Calculated properties

the tin niobium sulfide SnNb2S6 (space group P-3m1) was studied in r2SCAN+rVV10, where its atomic volume equals 21 Å³/atom.
SiGe (space group R-3m) (uniaxially strained by +2% along [11-20]) was studied in PBE, where its atomic volume equals 22 Å³/atom.